First-principles data

formula	symmetry	method	result
monoclinic C₁₀H₂₄N₂NiO₆	C2	r²SCAN+rVV10	carbon 2p occupation number per atom 2.7; occupied C 2p band center relative to the valence band maximum -5.53 eV; oxygen 2p occupation number per atom 4.8; occupied O 2p band center relative to the valence band maximum -4.52 eV
orthorhombic In₇Cu₅La	Imm2	DFT (r2SCAN)	plasma frequency ωp 4.69 eV; Fermi velocity vF (rms) 7.56 ×10⁵ m/s; ρ0 × λ 18.1 ×10⁻¹⁶ Ω m²; lowest free-carrier plasma energy 4.54 eV; highest plasma frequency ωp in any direction 4.94 eV; ρλ product along the best axis 16.0 ×10⁻¹⁶ Ω m²
orthorhombic Y₄LaSe₆	Cmcm	r²SCAN+rVV10	plasma frequency ωp 3.12 eV; Fermi velocity vF (rms) 5.34 ×10⁵ m/s; ρ0 × λ 28.6 ×10⁻¹⁶ Ω m²; lowest free-carrier plasma energy 1.26 eV; highest plasma frequency ωp in any direction 3.83 eV; ρλ product along the best axis 19.8 ×10⁻¹⁶ Ω m²
hexagonal PtZr₆Sb₂	P6̄2m	DFT (r2SCAN)	antimony 5p occupation number per atom 3.6; occupied Sb 5p band center relative to the Fermi level -3.63 eV